the reaction Ru(PF3)2* → Ru(PF3)* + PF3* on Ru/Si-terminated CsCl-type RuSi(110) precovered with 14.4 Si per nm² (0.97 nm² cell) was studied in harmonic transition-state theory on rev-vdW-DF2 (remark: this method missed its lab check on clean surfaces' barriers; the surface itself rearranges; the layer rearranges into a higher form than its reference, and a lower one may exist; the barrier may be too high, as the path starts above the reactants' lowest state), where its log10 of the forward rate constant in s⁻¹ at 200 °C equals -3.0, its log10 of the forward rate constant in s⁻¹ at 300 °C equals 0.0 and its log10 of the forward rate constant in s⁻¹ at 400 °C equals 2.1.
Within r²SCAN, an O atom (neighbours Ga at 1.87 Å (which has 4 O), Ga at 1.90 Å (4 O), Ga at 2.03 Å (4 O); 2.38 Å from the defect) at an O vacancy (charge 0; the missing O was bonded to 1 In and 2 Ga; nearest metals Ga at 1.4 Å, In at 1.7 Å, Ga at 2.6 Å, Ga at 3.5 Å and Ga at 3.5 Å) in a-In-Ga-O (cation ratio In:Ga = 1:5) (remark: such values missed their lab check; a learned potential made the glass; includes a lasting rearrangement of the glass) is found to have a ¹⁷O quadrupolar coupling constant C_Q of 5.23 MHz and an electric-field-gradient (EFG) asymmetry η of 0.55.